Sr2ZrNbO6 in Fm-3m by vdW-DF (remark: doubtful: it includes the strain energy of another functional's geometry) => mixing enthalpy with respect to Pm-3m SrNbO3 and Pm-3m SrZrO3 19.33 meV/atom